Computed values

Crystal	Space group	Case	Theory	Remark	Emission width at 0 K (hole capture at charge 0) [eV]
monoclinic hafnia	P21/c, No. 14	Hf-site Ti paired with a H interstitial, total magnetic moment 0 μB for q = +1 and 1 μB for q = 0, metastable configuration at q = +1	HISS	the host also self-traps holes; such values missed their lab check	0.58